Formula  Symmetry  Theory  Enthalpy of formation [eV atom⁻¹]
BGa$_4$P$_5$  R3m  PBEsol  -0.26